| compound | symmetry | functional | N(E) within ~0.2 eV of EF [states/eV per atom] |
|---|---|---|---|
| intermetallic ZrPd5Zn4 | P4/mmm, #123 | GGA-PBEsol | 0.456 |